trigonal BiRu₂O₆ [P-31m, no. 162] (element: Ru) was studied in r2SCAN, calibrated, where its ⁹⁹Ru isomer shift equals -0.15 mm/s.